First-principles data

Within PBE+U linear response, MnCuP (space group P42/mmc) (transition: Néel) is found to have a Curie-Weiss temperature by linear response of -1868 K.
NaLiCoS2 (space group P3m1) (transition: Néel) was studied in r²SCAN linear response, where its Curie-Weiss temperature by linear response equals -300 K.
Within r²SCAN linear response, the barium chromium ruthenium hydride BaCrRuH₆ (space group Cc) (transition: Néel) is found to have a Curie-Weiss temperature by linear response of -160 K, a magnon bandwidth by linear response of 20 meV and a magnon speed by linear response of 12.0 km/s.
Within PBE linear response, Fe₂Ir₂Al intermetallic (space group I4/mmm) (transition: Curie) is found to have a Curie-Weiss temperature by linear response of 1057 K and a magnon bandwidth by linear response of 230 meV.